the reaction NH3* → NH2* + H* on Ir(111) precovered with 7.8 F per nm², 1.03 nm² cell by optB88-vdW//rev-vdW-DF2 (remark: the same calculation in rev-vdW-DF2 missed its lab check on clean surfaces' barriers; any barrier to entering the layer is left out) -> ETS relative to the gas-phase reactant -0.57 eV
Si3H8(ads) → SiH3SiHSiH3(ads) + H(ads) on TiSi2(111) (C54 phase, Si termination, Cl precoverage 10.3 nm⁻²), 1.36 nm² cell by r2SCAN+rVV10//rev-vdW-DF2 (remark: the same calculation in rev-vdW-DF2 missed its lab check on clean surfaces' barriers; the layer has a lower arrangement that the search missed; the surface itself rearranges; counts from the reactant's rearranged layer; the top may be too high, as its layer is in a higher form than the reactant's; may include a further rebuilding of the surface) -> ETS relative to the gas-phase reactant 1.89 eV
Al(CH3)Br2* → AlBr2* + CH3* on Mo(110) by rev-vdW-DF2 (remark: this method missed its lab check; a lower path, on which other bonds change too, may exist; only an estimate, as no saddle converged; a reactant or product has no intact minimum) -> ETS relative to the gas-phase reactant -0.06 eV
reaction Rh(acac)(cod)* → Rh(cyclo[CH2CH2CHCHCH2CHCHCH])(acac)* + H* on Rh(111) precovered with 10.2 H per nm², 1.57 nm² cell, acac: acetylacetonate, cod: 1,5-cyclooctadiene by rev-vdW-DF2 (remark: this method missed its lab check on clean surfaces' barriers; any barrier to entering the layer is left out) -> ETS relative to the gas-phase reactant -1.42 eV
bond cleavage in MoO2Cl2* forming MoOCl2* + O* on Si-terminated tetragonal MoSi2(112) after preadsorption of 7.3 O atoms nm⁻², 1.24 nm² cell by RPBE//rev-vdW-DF2 (remark: the layer has a lower arrangement that the search missed; the surface itself rearranges; may include a further rebuilding of the surface; only an estimate, as no saddle converged) -> ETS relative to the gas-phase reactant -1.22 eV
the reaction Ru(C6H6)(chd)* → Ru(cyclo[CCHCHCHCHCH])(chd)* + H* on Ru(0001) precovered with 3.8 NH per nm², 1.59 nm² cell, chd: 1,3-cyclohexadiene by rev-vdW-DF2 (remark: this method missed its lab check on clean surfaces' barriers; any barrier to entering the layer is left out) -> ETS relative to the gas-phase reactant -0.35 eV
elementary step cyclo[CH(SiH3)CHCHCHCH]* → cyclo[CH(SiH2)CHCHCHCH]* + H* over Si-terminated RhSi(011) (MnP structure, lattice parameters b < a < c) by rev-vdW-DF2 (remark: this method missed its lab check; the barrier may be too low, as DFT didn't follow the whole path; it probably has a faster way to split) -> ETS relative to the gas-phase reactant -1.72 eV
C2H6_ad → 2 CH3_ad on Co/Si-terminated CoSi2(110) by RPBE//rev-vdW-DF2 -> ETS relative to the gas-phase reactant 2.89 eV
CH3CH(CH2)CH3 transfer from adsorbed Al(CH3CH(CH2)CH3)2Cl to the Al-terminated Al3Ta(110) surface to leave adsorbed Al(CH3CH(CH2)CH3)Cl by RPBE//rev-vdW-DF2 -> ETS relative to the gas-phase reactant -0.21 eV
reaction cyclo[CH2CH2CH2CH2CH2CH2]* → cyclo[CH2CH2CH2CH2CH2CH]* + H* on Mo/N-terminated β-Mo2N(001) by RPBE//rev-vdW-DF2 -> ETS relative to the gas-phase reactant 1.45 eV
the reaction Si2Cl6* → SiCl2SiCl3* + Cl* on Ni-terminated δ-Ni2Si(100) (axes b < a < c) by RPBE//rev-vdW-DF2 (remark: the saddle is mainly another motion than the bond's breaking) -> ETS relative to the gas-phase reactant 0.71 eV
the reaction Al(Me-amd)I2* → AlI2* + Me-amd* on Al/Co-terminated CoAl(110), Me-amd: N,N'-dimethylacetamidinate by optB88-vdW//rev-vdW-DF2 (remark: the same calculation in rev-vdW-DF2 missed its lab check; close to its periodic image, so may depend on the cell's size; only an estimate, as no saddle converged; further bonds break past the saddle) -> ETS relative to the gas-phase reactant -0.69 eV
reaction Cu(acac)2* → Cu(acac)* + acac* on Al-terminated θ-CuAl2(001) precovered with 5.5 CH3 per nm², 1.83 nm² cell, acac: acetylacetonate by optB88-vdW//rev-vdW-DF2 (remark: the same calculation in rev-vdW-DF2 missed its lab check on clean surfaces' barriers; the saddle has no imaginary mode on a rigid slab; the surface itself rearranges; the layer rearranges into a higher form than its reference, and a lower one may exist) -> ETS relative to the gas-phase reactant -3.20 eV